Computed values

| compound | space group | method | result |
|---|---|---|---|
| LaMgAuGa | F-43m | r2SCAN | shear modulus 18.7 GPa; Young's modulus 51.4 GPa; Poisson ratio 0.38; density 7.84 g/cm³; hydrostatic bulk modulus 68.6 GPa; universal anisotropy index 0.00 |
| Cs4SnGe3Cl12 | Im-3m | r2SCAN+SOC | valence spin splitting 0.00 meV; valence spin splitting coefficient α 0.00 eV Å; conduction split off energy 0.27 eV; conduction spin splitting 0.00 meV; conduction spin splitting coefficient α 0.00 eV Å |